Simulation summary

PBEsol on HSE06 geometries run on MgO (Fm-3m), Ga on Mg's site next to a vacancy of Mg, charge +1, spin 1, about C2v symmetry, nucleus: Ga with 6 O at 1.97 to 2.10 Å, part of the defect, 3.57 Å from the atom with the most spin finished: ⁶⁹Ga nuclear quadrupole coupling eQV_zz/h = -6.91 MHz, local spin population from Voronoi analysis = -0.001 electrons
PBEsol on HSE06 geometries run on hexagonal GaN, arsenic–fluorine defect pair (As_{N}–F_{N}), charge +1, spin 1/2, about C1 symmetry, nucleus: Ga with 2 N at 1.92 Å and 1 As at 2.28 Å, with the most spin (remark: this charge is never the stable one) finished: ⁶⁹Ga nuclear quadrupole coupling eQV_zz/h = 36.9 MHz, local spin population from Voronoi analysis = 0.284 electrons
DD-PBE0 on HSE06 geometries run on beta-Ga2O3 (C2/m), Mn on Ga's site, charge -1, spin 5/2, on the Ga site with 6 O at a mean 2.00 Å, about Cs symmetry, nucleus: Ga with 4 O at 1.80 to 1.87 Å, 3.27 Å from the atom with the most spin, mean of 2 alike finished: ⁶⁹Ga nuclear quadrupole coupling eQV_zz/h = -19.9 MHz, local spin population from Voronoi analysis = 0.004 electrons
PBEsol on HSE06 geometries run on InGaZnO4 (P2/m), lithium–tungsten defect pair (Li_{Zn}–W_{In}), Ga and Zn ordered in rows, charge 0, spin 1, on the In site with 6 O at a mean 2.19 Å, about C1 symmetry, nucleus: Ga with 5 O at 1.84 to 2.17 Å, 3.59 Å from the atom with the most spin (remark: sensitive to the k-mesh) finished: ⁶⁹Ga nuclear quadrupole coupling eQV_zz/h = 18.0 MHz, local spin population from Voronoi analysis = 0.001 electrons